{"compound": "NaSbSn", "space_group": "P6_3mc", "system": "Se_Sb, 1 out of 8", "method": "LAK", "remark": "doubtful: it includes the strain energy of another functional's geometry", "substitution energy [eV]": -0.38}